formula & space group & system & method & result \\
\hline
Cs2AuBr5 & I4mm & 197Au Mössbauer spectrum & r²SCAN+rVV10 & ΔE_Q(Au) -0.57 mm/s; EFG V_zz (Au) -5.37 ×10²¹ V/m²; asymmetry parameter of the electric field gradient at Au 0.00 \\
TaNb4Au & P2/m & 197Au Mössbauer spectrum & DFT-r2SCAN & ΔE_Q(Au) 0.35 mm/s; EFG V_zz (Au) 3.11 ×10²¹ V/m²; asymmetry parameter of the electric field gradient at Au 0.59 \\
dysprosium gold silicide DyAu2Si2 & I4/mmm & gold-197 Mössbauer spectra & DFT-r2SCAN & ΔE_Q(Au) -1.28 mm/s; EFG V_zz (Au) -12.1 ×10²¹ V/m²; asymmetry parameter of the electric field gradient at Au 0.00 \\
ruthenium iridium sulfide RuIrS4 & P21/c & iridium-193 Mössbauer spectra & DFT-r2SCAN & ΔE_Q(Ir) 0.89 mm/s; EFG V_zz (Ir) 5.54 ×10²¹ V/m²; asymmetry parameter of the electric field gradient at Ir 0.54 \\
Ni-Pd-Au compound Ni2Pd3Au & P4/mmm & gold-197 Mössbauer spectra & DFT-r2SCAN & ΔE_Q(Au) 0.28 mm/s; EFG V_zz (Au) 2.60 ×10²¹ V/m²; asymmetry parameter of the electric field gradient at Au 0.00 \\
iridium palladium antimonide IrPdSb4 & P21/c & iridium-193 Mössbauer spectra & DFT-r2SCAN & ΔE_Q(Ir) -1.28 mm/s; EFG V_zz (Ir) -7.50 ×10²¹ V/m²; asymmetry parameter of the electric field gradient at Ir 0.84 \\
V-Pt-Au compound V2Pt9Au & P4/mmm & gold-197 Mössbauer spectra & DFT-r2SCAN & ΔE_Q(Au) 0.66 mm/s; EFG V_zz (Au) 6.19 ×10²¹ V/m²; asymmetry parameter of the electric field gradient at Au 0.00 \\
Au2SbSe & R-3m & gold-197 Mössbauer spectra & DFT-r2SCAN & ΔE_Q(Au) -0.24 mm/s; EFG V_zz (Au) -2.23 ×10²¹ V/m²; asymmetry parameter of the electric field gradient at Au 0.00 \\
Na2Au3TlAs2 & R-3m & 197Au Mössbauer spectrum & DFT-r2SCAN & ΔE_Q(Au) -3.75 mm/s; EFG V_zz (Au) -35.1 ×10²¹ V/m²; asymmetry parameter of the electric field gradient at Au 0.19 \\
La-Ir-In compound La2Ir2In & Immm & iridium-193 Mössbauer spectra & DFT-r2SCAN & ΔE_Q(Ir) 4.55 mm/s; EFG V_zz (Ir) 26.8 ×10²¹ V/m²; asymmetry parameter of the electric field gradient at Ir 0.80 \\
Sc-Au-Al compound Sc5AuAl4 & P4/mmm & gold-197 Mössbauer spectra & DFT-r2SCAN & ΔE_Q(Au) -0.48 mm/s; EFG V_zz (Au) -4.50 ×10²¹ V/m²; asymmetry parameter of the electric field gradient at Au 0.00 \\
Ba2AuUS5 & Cmc21 & 197Au Mössbauer spectrum & r²SCAN+rVV10 & ΔE_Q(Au) 3.50 mm/s; EFG V_zz (Au) 30.1 ×10²¹ V/m²; asymmetry parameter of the electric field gradient at Au 0.77 \\